| compound | space group | case | functional | result |
|---|---|---|---|---|
| BiSb7Te12 | C2/m, #12 | - | r2SCAN+rVV10 | E_form -0.15 eV/atom |
| Ca3Al8RhO16 | Cm | - | r2SCAN meta-GGA | theoretical density 4.03 g/cm3; decomposition energy (negative if stable) 85 meV/atom; crystal binding energy relative to isolated atoms 6.12 eV/atom |
| UFe5Si3 | P4/mmm, #123 | - | r2SCAN meta-GGA | crystal binding energy relative to isolated atoms 5.06 eV/atom |
| iron diboride | Pnma, #62 | - | r2SCAN+rVV10 | theoretical density 6.08 g/cm3; decomposition energy (negative if stable) 31 meV/atom; crystal binding energy relative to isolated atoms 6.00 eV/atom |
| G-phase Ti6Ni16Si7(331) surface | - | spin-restricted | r2SCAN meta-GGA | surface energy 2.47 J/m^2 |
| CuTa2O6 | P42/mnm | - | r2SCAN meta-GGA | relative area of the {001} form in the equilibrium morphology 0.1 % |
| MgTiAu2(110) surface | Fm-3m, #225 | - | r2SCAN meta-GGA | surface energy 1.27 J/m^2 |
| SnSe2 | Fdd2 | - | r2SCAN+rVV10 | magnetic moment per atom 0.00 μ_B/atom |
| gadolinium oxynitrate(100) surface | Aem2, #39 | - | HSE06, as a correction to r2SCAN+rVV10 | HSE06 ionization potential 9.03 eV; electron affinity χ of the lowest-energy surface calculated with HSE06 4.32 eV |
| Y2Ir2Ge | C2/c | (101) surface | r2SCAN meta-GGA | workfunction 3.63 eV |
| Ga3AlO6 | P-1 | Mo on Ga's site | the study of a defect in HSE06 (with r2SCAN's lattice and size correction) | HSE06 donor ionization energy 1.49 eV; HSE06 ionization energy of the deepest defect level, measured from the nearer band edge 1.92 eV |
| Tl2Cu2Hf3Se8 | C2/m, #12 | - | DD-r2SCANH with spin-orbit coupling | Eg^dir − Eg (DD-r2SCANH) 0.10 eV |
| Ca2Pt3O8(0001) surface | R-3m, #166 | - | r2SCAN+rVV10 | ionization potential (IP) 3.01 eV |
| orthorhombic barium metasilicate | - | - | DD-RSH-CAM | calculated electronic band gap from the dielectric-dependent range-separated hybrid DD-RSH-CAM 8.61 eV |
| SrTe3O8 | P42/m | - | r2SCAN meta-GGA | theoretical density 6.21 g/cm3; decomposition energy (negative if stable) -26 meV/atom; crystal binding energy relative to isolated atoms 4.15 eV/atom |
| LiSc2GaO(102) surface | P4/mmm, #123 | - | r2SCAN meta-GGA | workfunction 3.19 eV |